CdBaCs2As2 in P-4m2 by PET-OMAD-S+D3(BJ) (machine-learned potential) → B_0 25 GPa
BiAsSe3 in R3m by rVV10 → B_0 41 GPa
Ni2Ca3Sr5S12 in R32 by PET-OMat-S (machine-learned potential) → B_0 39 GPa
Mg2Cd2HgTe5 in Imm2 by PET-MAD-S 1.6 (machine-learned potential) → B_0 37 GPa
Ga2Ti2Hf in P4/mbm by PET-OMAD-S (machine-learned potential) → B_0 116 GPa
Ni9Si2Sb in P4/mmm by PET-OMat-S (machine-learned potential) → B_0 196 GPa
Pt2GeSn in Pmmn by SevenNet-l3i5 (machine-learned potential) → B_0 123 GPa
Ni3La2Si2 in C2/m by PET-OMat-S (machine-learned potential) → B_0 97 GPa
Ga4SeSTe4 in Cm by PET-OMat-S (machine-learned potential) → B_0 21 GPa
GaHgZnV in Pmmm by r²SCAN → B_0 125 GPa
MgLaPd2Zn in I-4m2 by PET-OMat-S (machine-learned potential) → B_0 74 GPa
YHI2 in R3m by PET-OMat-S+D3(BJ) (machine-learned potential) → B_0 29 GPa
MgZn3STe3 in Amm2 by PET-MAD-S 1.6 (machine-learned potential) → B_0 47 GPa
In2Al4As3Sb3 in Cm by PBEsol → B_0 57 GPa
Hf6CuAs2 in P-62m by PET-OMat-S (machine-learned potential) → B_0 131 GPa
BiCd2Tl6Sb in Pm by PBEsol → B_0 38 GPa